According to PBEsol, adsorbed atomic H on the (100) surface of TiN [Fm-3m] (unreconstructed, with the step along [010], on the vicinal (501) surface with terraces 10.5 Å wide, one H per 8.4 Å of step) (remark: the same calculation in r2SCAN+rVV10 missed its lab check) has a binding energy to the step (from its best terrace site to its best step site, positive if it gathers at steps) of 1.01 eV, a change in the step energy per length (on moving the H from the terrace to the step) of -120 meV/Å, a log10 of the ratio of its best step site's occupancy to its best terrace site's (dilute Boltzmann estimate at 25 °C) of 17.1, a log10 of the ratio of its best step site's occupancy to its best terrace site's (dilute Boltzmann estimate at 200 °C) of 10.7 and a log10 of the ratio of its best step site's occupancy to its best terrace site's (dilute Boltzmann estimate at 400 °C) of 7.6.